PET-OMat-S (machine-learned potential) gives Cs6InAs3 [P21/m] a formation energy of -0.39 eV/atom.
vdW-DF-cx predicts that Na2HgO2 [#139] (remark: doubtful: it includes the strain energy of another functional's geometry) has a formation energy of -1.22 eV/atom.
SevenNet-l3i5+D3(BJ) (machine-learned potential) predicts that a free-standing 2D crystal of GaS [#166] (layer count 1) has a formation energy of -0.68 eV/atom.
SevenNet-0 (machine-learned potential) predicts that Al2CoCu [P4/mmm] has a formation energy of -0.44 eV/atom.